First-principles data

TPSS predicts that tin carbide (SnC) (P63mc) ([11-20] axis strained uniaxially by +0.8%) has an orientationally averaged effective hole mass (harmonic average) of 0.185 mₑ. DFT-PBEsol gives GaIn2BNP3 (P1) (remark: doubtful: the gap is so narrow that the bands may be inverted) an orientationally averaged effective hole mass (harmonic average) of 0.214 mₑ. SCAN predicts that K2TiBr4I2 (C2/m) (at 6 GPa) has an orientationally averaged effective hole mass (harmonic average) of 0.678 mₑ and a median optical transition energy of 3.808 eV. DFT-r2SCAN gives disilver trioxide (Ag2O3) (Fdd2) (+2% biaxial strain parallel to (100), zero out-of-plane strain) an orientationally averaged effective hole mass (harmonic average) of 3.294 mₑ, a strain energy of 6.106 meV atom⁻¹ and an average in-plane stress (tensile positive) of 4.158 GPa.